Crystal & Symmetry & System & Theory & Remark & Result & measured \\
\hline
tetragonal La$_{2}$CuGa & P4/mmm & - & MACE-MPA-0 (machine-learned potential) & - & volume 25.5 Å³ per atom & - \\
trigonal NaLiTa$_{2}$O$_{4}$ & P$\bar{3}$m1 & - & HSE06@PBE & - & calculated smallest direct gap 2.487 eV & - \\
trigonal Zr$_{4}$Al$_{2}$CN & P$\bar{3}$m1 & +2.4% biaxial strain in the (0001) plane, other dimensions held & optB88-vdW & - & density of states within about 0.2 eV of the Fermi level 0.339 states/eV per atom & - \\
monoclinic FeNi$_{5}$O$_{6}$ & C2/m & - & SevenNet-0 (machine-learned potential) & not the ground state; without LO-TO splitting & highest zone-center phonon 519 cm⁻¹ & - \\
WMoTe$_{4}$ & - & nanosheet, +2.4% biaxial strain in its plane & LDA+SOC & - & electron affinity 4.30 eV & - \\
orthorhombic TiW$_{2}$ & Cmmm & +1.5% biaxial strain in the (001) plane & revPBE & - & volume 16.5 Å³ per atom & - \\
trigonal GaAl$_{2}$N$_{3}$ & P3m1 & +3% shear strain between [11-20] and [1-100] & GGA-PBEsol & doubtful & electron effective mass 0.38 electron masses & - \\
VRh2Sn & I4/mmm & - & r²SCAN & - & lattice constant a 4.111 Å; lattice constant c 7.215 Å; density 10.23 g/cm³; mean distance to the nearest neighbour 2.735 Å; shortest distance from Sn to its first shell of neighbours 2.735 Å; longest distance from Sn to its first shell of neighbours 2.907 Å & a = 4.062, c = 7.291 Å (tetragonally distorted Heusler) \\